| Compound | Space group | System | observed | Method | Remark | Result |
|---|---|---|---|---|---|---|
| AlZr3C2 MAX phase | #194 | molybdenum substituting for aluminum, 1 of 6 replaced | - | r2SCAN | - | density of states within about 0.4 eV of the Fermi level 0.326 states/eV per atom |
| ordered SnS0.8Se1.2 | #156 | antimony substituting for tin (site 4 of 5), 1 of 15 replaced | - | LDA | - | calculated gap between filled and empty levels 0.000 eV |
| Ag2ScSb | #123 | neutral missing antimony atom, 32-atom host supercell, chemical potentials taken from the elemental phases | - | r2SCAN-L | doubtful: it includes the strain energy of another functional's geometry | defect formation energy 2.3 eV |
| WSn3S4Se4 | R3m | Cl substituting for S (next to 3 Sn), 1 in 8 | - | HSE06 | doubtful: the average over energy may be far from the value at the Fermi level itself, and can even change the other way | density of states within about 0.4 eV of the Fermi level 0.260 states/eV per atom |
| Sc4GeAs2Se | #10 | - | - | r2SCAN | - | energy of formation -1.5 eV per atom |
| palmierite-type Nb2Ba3O8 | - | calcium substituting for barium (6-fold site), 1 of 12 replaced | - | DD-r2SCANH | - | calculated widest gap near the Fermi level 7.261 eV; calculated gap between filled and empty levels 7.261 eV |
| Sn2Ge2SSe7 | #1 | indium substituting for germanium (next to 6 Se), 1 of 4 replaced | - | vdW-DF3-opt1 | doubtful: it includes the strain energy of another functional's geometry | substitution energy -0.4 eV |
| NiTcBr6 | P-31m | - | - | MS-B86bl | doubtful: the run may have ended in a false, metastable or unconverged electronic or spin state | largest spin moment on one atom 1.461 μB |
| Cr2W3N5 | #187 | neutral missing chromium atom, 40-site supercell | - | rMS-RPBEl | doubtful: the cells may be in different spin or electronic states, so their differences needn't come from the stated change | density of states within about 0.4 eV of the Fermi level 0.441 states/eV per atom |
| Ca2Cu4SiGe | P-3m1 | Pd substituting for Cu (next to 3 Cu and 3 Si), 1 in 16 | - | OFR2 | doubtful: it includes the strain energy of another functional's geometry | substitution energy -0.8 eV |
| Al3RhRu2 | #123 | gold substituting for rhodium, 1 of 4 replaced | - | PBEsol | - | substitution energy 1.0 eV |
| C15 Co2Ta | - | aluminum substituting for cobalt, 1 of 16 replaced | - | PET-OMat-S (machine-learned potential) | - | substitution energy -0.7 eV |
| chalcopyrite AlCuSe2 | - | - | band gap 2.72 eV (298 K, direct) | GW (G0W0@r2SCAN) | - | calculated widest gap near the Fermi level 1.856 eV; calculated gap between filled and empty levels 1.856 eV |
| Ga5Ni | #140 | cobalt substituting for nickel, 1 of 4 replaced | - | r2SCAN+rVV10 | doubtful | substitution energy 0.3 eV |
| In4N2PAs | #160 | carbon substituting for nitrogen (site 2 of 2), 1 of 8 replaced | - | r2SCAN | - | lattice constant a 3.846 Å; lattice constant c 39.13 Å; mean distance from the doped site to its 4 nearest neighbours 2.237 Å; change in volume per atom 0.158 % |
| GaBP2 | #115 | bismuth substituting for phosphorus, 1 of 16 replaced | - | PBEsol | - | substitution energy 2.3 eV |